First-principles data

crystal, case, method, remark, "log10 of the first-order rate constant for reaction of the adsorbed species, in s⁻¹, at 250 °C"
a-Si3N4 with 4.3 NH2/nm² and 4.3 NH/nm², "reaction N-H* + PH2(tBu) → N-PH2* + isobutane (PH2(tBu) = (tert-butyl)phosphine), 1.16 nm² surface unit cell, gas-phase pressure of 10 Pa", transition-state theory on optB88-vdW//r2SCAN+rVV10, r2SCAN+rVV10 missed its lab check on sticking probabilities; its edge-sharing tetrahedra may be unusually reactive; one patch of a glass that a learned potential made; the slab has a lower form; with estimated vibrations, -14.3